Formula	Space group	System	Theory	Remark	Result
monoclinic HfO2	P21/c	Si on Hf's site next to W on Hf's site, charge -2, spin 1, about C1 symmetry, nucleus: Si with 3 O at 1.67 to 1.70 Å, part of the defect, 3.66 Å from the atom with the most spin	PBEsol on HSE06 geometries	may be spin-contaminated	spin-up minus spin-down electron count in the atom's Voronoi cell -0.516 electrons
gallium monoarsenide (GaAs)	-	Zn–Si defect pair (ZnGa–SiAs), charge -1, spin 1/2, about C3v symmetry, nucleus: Ga with 4 As at 2.45 to 2.46 Å, 6.14 Å from the atom with the most spin, mean of 3 alike	r²SCAN on HSE06 geometries	-	spin-up minus spin-down electron count in the atom's Voronoi cell 0.008 electrons
elemental silicon (Si)	-	interstitial Cu (Cuᵢ), charge 0, spin 1/2, about Td symmetry, nucleus: Si with 4 Si at 2.36 to 2.39 Å and 1 Cu at 2.42 Å, 2.42 Å from the atom with the most spin, mean of 4 alike	DD-PBE0 on HSE06 geometries	probably depends on the cell's size	spin-up minus spin-down electron count in the atom's Voronoi cell 0.017 electrons
indium monophosphide (InP)	-	P–P defect pair (PIn–PIn), charge +1, spin 1/2, about C1 symmetry, nucleus: P with 3 P at 2.18 to 2.26 Å, part of the defect, 2.63 Å from the atom with the most spin	r²SCAN on HSE06 geometries	this charge is never the stable one	spin-up minus spin-down electron count in the atom's Voronoi cell 0.229 electrons
monoclinic zirconium(IV) oxide	P2₁/c	vacancy–Nb defect pair (VO–NbZr), charge 0, spin 1/2, on the O site with 4 Zr at a mean 2.21 Å, about C1 symmetry, nucleus: Zr with 7 O at 2.05 to 2.28 Å, 3.41 Å from the atom with the most spin	PBEsol on HSE06 geometries	-	spin-up minus spin-down electron count in the atom's Voronoi cell 0.012 electrons
cubic diamond (carbon)	-	Si–vacancy pair (VC–SiC), charge 0, spin 1, about D3d symmetry, nucleus: Si with 6 C at 1.98 to 1.99 Å, part of the defect, 1.98 Å from the atom with the most spin	PBEsol on HSE06 geometries	-	spin-up minus spin-down electron count in the atom's Voronoi cell 0.065 electrons
germanium (Ge)	-	C–vacancy pair (VGe–CGe), at the measured lattice, charge -2, spin 1, about Cs symmetry, nucleus: Ge with 4 Ge at 2.44 to 2.48 Å, 3.55 Å from the atom with the most spin, mean of 2 alike	r²SCAN on HSE06 geometries	-	spin-up minus spin-down electron count in the atom's Voronoi cell 0.043 electrons
3C-carborundum	-	Si-site Zn (ZnSi), 3C polytype, charge 0, spin 1, about C3v symmetry, nucleus: Si with 4 C at 1.84 to 1.90 Å, 3.74 Å from the atom with the most spin, mean of 3 alike	PBEsol on HSE06 geometries	-	spin-up minus spin-down electron count in the atom's Voronoi cell 0.006 electrons
α-aluminum(III) oxide	-	Ge–Ge defect pair (GeAl–GeAl), charge +1, spin 1/2, about C3 symmetry, nucleus: Al with 6 O at 1.83 to 2.00 Å, 3.4 Å from the atom with the most spin, mean of 3 alike	r²SCAN on HSE06 geometries	this charge is never the stable one	spin-up minus spin-down electron count in the atom's Voronoi cell 0.002 electrons
alpha-quartz silicon(IV) oxide	-	Li–Mg defect pair (Liᵢ–Mg_Si), charge +1, spin 1, about C2 symmetry, nucleus: Si with 4 O at 1.59 to 1.68 Å, 1.68 Å from the atom with the most spin, mean of 2 alike	PBEsol on HSE06 geometries	the ground state is unsure	spin-up minus spin-down electron count in the atom's Voronoi cell -0.011 electrons
rutile GeO2	P42/mnm	Au on Ge's site, charge -1, spin 1, about D2h symmetry, nucleus: Au with 6 O at 2.07 to 2.08 Å, part of the defect and with the most spin	HSE06 hybrid DFT	-	spin-up minus spin-down electron count in the atom's Voronoi cell 1.046 electrons; l = 0 projected spin population in the atom's PAW sphere -0.018 electrons; p-projected spin magnetization within the atom's PAW sphere -0.019 electrons; d-orbital spin population in the atom's PAW sphere 1.065 electrons
zinc-blende GaP	F-43m	Tc on Ga's site, charge -1, spin 1/2, about C3v symmetry, nucleus: Ga with 4 P at 2.34 to 2.36 Å, 3.79 Å from the atom with the most spin, mean of 3 alike	r²SCAN on HSE06 geometries	-	spin-up minus spin-down electron count in the atom's Voronoi cell 0.003 electrons
hexagonal La2O3	P-3m1	Bi on La's site, charge +1, spin 1/2, about C3v symmetry, nucleus: La with 7 O at 2.37 to 2.77 Å, 4.67 Å from the atom with the most spin, mean of 3 alike	PBEsol on HSE06 geometries	this charge is never the stable one	spin-up minus spin-down electron count in the atom's Voronoi cell 0.001 electrons
β-trisilicon tetranitride	P6₃/m	vacancy–Hf defect pair (VN–HfSi), charge -2, spin 1/2, on the N site with 3 Si at a mean 1.74 Å, about Cs symmetry, nucleus: Si with 4 N at 1.71 to 1.75 Å, 5.2 Å from the atom with the most spin, mean of 2 alike	HSE06 hybrid DFT	-	spin-up minus spin-down electron count in the atom's Voronoi cell 0.002 electrons; l = 0 projected spin population in the atom's PAW sphere 0.001 electrons; p-projected spin magnetization within the atom's PAW sphere 0.001 electrons
wurtzite GaN	P63mc	Fe on Ga's site next to Sn on Ga's site, charge 0, spin 2, about Cs symmetry, nucleus: Fe with 4 N at 2.00 to 2.10 Å, part of the defect and with the most spin	DD-PBE0 on HSE06 geometries	-	spin-up minus spin-down electron count in the atom's Voronoi cell 3.596 electrons
cassiterite (tin(IV) oxide)	-	N–N defect pair (NO–NO), charge +1, spin 1/2, about C1 symmetry, nucleus: Sn with 5 O at 2.03 to 2.08 Å and 1 N at 2.13 Å, 2.13 Å from the atom with the most spin	DD-PBE0 on HSE06 geometries	this charge is never the stable one	spin-up minus spin-down electron count in the atom's Voronoi cell -0.005 electrons
wurtzite AlN	P63mc	Sc on Al's site next to Zr on Al's site, charge 0, spin 1/2, about C1 symmetry, nucleus: Zr with 4 N at 2.04 to 2.12 Å, part of the defect and with the most spin	DD-PBE0 on HSE06 geometries	-	spin-up minus spin-down electron count in the atom's Voronoi cell 0.321 electrons
zinc monoxide (ZnO)	-	N–Cu defect pair (NO–CuZn), charge +3, spin 1/2, about Cs symmetry, nucleus: Cu with 2 O at 1.81 Å and 1 N at 1.88 Å, part of the defect, 1.88 Å from the atom with the most spin	r²SCAN on HSE06 geometries	may be spin-contaminated	spin-up minus spin-down electron count in the atom's Voronoi cell -0.168 electrons
hafnium zirconate (HfZrO₄)	Pc	Y–W defect pair (YHf–WHf), polar orthorhombic phase, Hf and Zr in alternate (001) planes, charge -1, spin 1, about C1 symmetry, nucleus: Y with 7 O at 2.16 to 2.35 Å, part of the defect, 3.51 Å from the atom with the most spin	PBEsol on HSE06 geometries	-	spin-up minus spin-down electron count in the atom's Voronoi cell 0.003 electrons
zincblende SiGe	-	O–F defect pair (Oᵢ–Fᵢ), an ordered alloy, charge 0, spin 1/2, about Cs symmetry, nucleus: Ge with 3 Si at 2.38 to 2.40 Å and 1 O at 2.61 Å, with the most spin	DD-PBE0 on HSE06 geometries	this charge is never the stable one; sensitive to the k-mesh	spin-up minus spin-down electron count in the atom's Voronoi cell 0.300 electrons
bixbyite diindium trioxide	-	O–Sn defect pair (Oᵢ–Sn_In), charge 0, spin 1/2, on the In site with 6 O at a mean 2.19 Å, about C1 symmetry, nucleus: Sn with 7 O at 2.04 to 2.22 Å, part of the defect, 2.04 Å from the atom with the most spin	PBEsol on HSE06 geometries	this charge is never the stable one	spin-up minus spin-down electron count in the atom's Voronoi cell -0.006 electrons
bixbyite yttrium sesquioxide	-	Zr–Zr defect pair (ZrY–ZrY), charge -1, spin 1/2, on the Y site with 6 O at a mean 2.28 Å and the Y site with 6 O at a mean 2.28 Å, about C1 symmetry, nucleus: Zr with 6 O at 2.10 to 2.81 Å, part of the defect, 3.49 Å from the atom with the most spin	r²SCAN on HSE06 geometries	-	spin-up minus spin-down electron count in the atom's Voronoi cell 0.006 electrons
sinoite (disilicon dinitride oxide)	-	P–B defect pair (PSi–BSi), charge +1, spin 1/2, about C1 symmetry, nucleus: P with 1 O at 1.56 Å and 3 N at 1.63 to 1.66 Å, part of the defect, 4.17 Å from the atom with the most spin	r²SCAN on HSE06 geometries	not fully relaxed	spin-up minus spin-down electron count in the atom's Voronoi cell 0.001 electrons
zircon-type hafnium(IV) silicate	-	vacancy–Ti defect pair (VSi–TiHf), charge -1, spin 1/2, about C2v symmetry, nucleus: Si with 4 O at 1.62 to 1.64 Å, 4.28 Å from the atom with the most spin, mean of 2 alike	DD-PBE0 on HSE06 geometries	-	spin-up minus spin-down electron count in the atom's Voronoi cell 0.000 electrons